HBr adsorbed on the Si-terminated HfSi(210) surface (b < c < a) by rev-vdW-DF2 => shortest Br–Hf bond length between adsorbate and surface 2.86 Å, d(Br–H) in the adsorbate 1.46 Å